Simulation summary

compound; symmetry; theory; frequency of the strongest IR mode [cm⁻¹]; integrated IR intensity (strongest peak) [km/mol]; sum of infrared (IR) band intensities [km/mol]; highest polar LO phonon frequency [cm⁻¹]
Ca3 O5 Si1; P63mc; DFT-r2SCAN; 921; 1624; 5997; 994